At the r²SCAN+rVV10 level, a single B adatom on 1L-WSe2 (remark: a lower site may have been missed) shows a distance to the nearest Se atom (at the easiest hop's saddle) of 2.13 Å, a height above the clean surface's outermost atom (at the easiest hop's saddle) of 2.07 Å, a Bader charge (at the easiest hop's saddle) of 0.09 e and a magnitude of its Hirshfeld spin moment (at the easiest hop's saddle) of 0.56 μB.